Calculated properties

A surface O atom (bonded to 2 Hf, and to Si of the adsorbate; level with the adsorbate-free surface's top heavy atom) beside reacted SiCl4 (split into Cl3Si (on Hf and O) and Cl (on Hf)) on F-terminated monoclinic HfO2(001) (7.6 bridging F/nm²) (coverage = 0.95/nm2) was studied in r2SCAN ΔSCF on r2SCAN+rVV10 geometries (remark: its lab check passed, but had no case like this; one of several forms of this termination; the surface is metastable, as it has a lower form; other products may be lower), where its O 1s binding energy (referenced to the vacuum level of the adsorbate-free surface, calibrated to one measured line) equals 537.65 eV, its O 1s CLS relative to the substrate component equals 1.21 eV, its initial-state O 1s chemical shift referenced to the substrate signal equals 0.60 eV and its final-state (screening) contribution to the O 1s binding energy shift from the substrate line equals 0.61 eV.